Q: What does HSE06 hybrid DFT give for spinel ZnFeCrO₄ (space group Imma)?
A: The formation enthalpy is -1.95 eV per atom.